First-principles data

Formula; Symmetry; Functional; Remark; E_f [eV per atom]
TaNbAsP; Cm, #8; MS2; doubtful: it includes the strain energy of another functional's geometry; -0.82